* Be-doped polar orthorhombic ZrO2 (Pca2₁) with Be on 3.12% of cation sites and charge-compensating vacancies on 1.56% of O sites, clamped to the polar phase's (001) plane at +2% biaxial strain, in its own lowest orientation, one quasi-random Zr31BeO63 cell: HSE06 on r2SCAN+rVV10 geometries (remark: not checked against measurements) highest occupied electronic level measured from that of the polar Pca2_1 film, with energies lined up at the anions -0.08 eV, CBM position referenced to the CBM of the polar Pca21 film, using anion alignment -0.07 eV